Computed values

spin-polarized r2SCAN+rVV10 on geometries relaxed without spin run on a shorted capacitor of polar (Pca21) Hf0.5Zr0.5O2 (111) between Cr(111) electrodes, 6 cation planes thick, ordered alloy, bcc Cr strained to fit the film, abrupt single-domain model, polarization counted from cubic fluorite (remark: the same calculation in r2SCAN+rVV10 missed its lab check; the electrode is strained by up to 6.0%; sensitive to spin; includes any change in the interface's bonding) finished: ΔφBn on switching P from pointing toward the electrode to pointing away from it = -0.54 eV
r2SCAN with half a core hole run on amorphous InGaZnO4 of low density (5.53 g/cm³), O atom (neighbours Ga at 1.77 Å (which has 4 O), Zn at 1.91 Å (4 O), Zn at 1.94 Å (5 O)), defect-free, quenched sample 2, 1 eV broadening, energy scale calibrated to ZnO's measured peak (remark: such values missed their lab check; a learned potential made the glass) finished: oxygen K-edge XAS onset (0.25 Mb cross-section threshold) = 532.55 eV, intensity-weighted mean energy of the O K-edge absorption (528–548 eV) = 538.96 eV, photon energy hν of the single maximum in the O K-edge photoabsorption cross-section = 537.4 eV